First-principles data

Formula; Case; Functional; Remark; Result
thermal ALD of IrSi on Si-terminated IrSi(011) (axes b < a < c) from Ir(acac)(CO)2, then SiCl4, then H2; doses: 10 Pa for 2 s then 100 Pa for 10 s then 100 Pa for 10 s, with 5 s purges, acac: acetylacetonate; a mean-field microkinetic model on r2SCAN+rVV10//rev-vdW-DF2 (worse than guessing on published processes); "this model missed its lab check; growth from the precursor alone may be false; the precursor already loosens a ligand as it lands; the model has no sink for the precursor's carbon, so any that stays limits growth; saturation is unsure, as dense layers rebuild the surface; self-limited growth, off the film's composition, with solid SiO2 favoured; not yet steady"; "net Ir growth per cycle at 300 °C 0.99 atoms/nm²; net Si growth per cycle at 300 °C 0.069 atoms/nm²"
plasma-free ALD of iridium on (111)-oriented iridium from successive doses of [(η⁵-C5H4Et)Ir(CO)2], CH3CH2I and H2; doses: 10 Pa for 2 s then 100 Pa for 10 s then 100 Pa for 10 s, with 5 s purges; a mean-field microkinetic model on optB88-vdW//rev-vdW-DF2 (worse than guessing on published processes); "this model missed its lab check; the precursor already loosens a ligand as it lands; the model has no sink for the precursor's carbon, so any that stays limits growth; self-limited growth, with solid C favoured"; net Ir growth per cycle at 200 °C 4.5 atoms/nm²